DFT results

monoclinic Ag2GeHgS2Se2(100) slab (C2) / r2SCAN+rVV10 / specific surface energy 0.38 J/m2
hexagonal Hf5Pd3(0001) slab (P6_3/mcm) / r2SCAN / specific surface energy 1.73 J/m2
SnSi9 (Cc), (021) surface / r2SCAN (remark: may be polar) / specific surface energy 1.43 J/m2
MgHfTaN3 (R3m), (10-14) surface / r2SCAN / specific surface energy 1.71 J/m2
hexagonal B2Ir3Tb(10-10) slab (P6/mmm) / r2SCAN / specific surface energy 2.33 J/m2
orthorhombic Ge3LuSc2(010) slab (Cmcm) / r2SCAN / specific surface energy 1.09 J/m2
orthorhombic Ba3OSn(100) slab (Imma) / r2SCAN+rVV10 / specific surface energy 0.65 J/m2
Ba3BeO4 (R-3c), (11-20) surface / r2SCAN / specific surface energy 0.68 J/m2